Computed values

[r²SCAN+U] rhombohedral SrCa₂V₂O₈ (space group R3̄): ρ = 3.89 g/cc, energy above the convex hull of competing phases = -22 meV/atom
[r²SCAN+U] clinopyroxene CaMnSi₂O₆: ρ = 3.55 g/cc, energy above the convex hull of competing phases = 0 meV/atom; vs measured: density = 3.4 g/cm³ (johannsenite)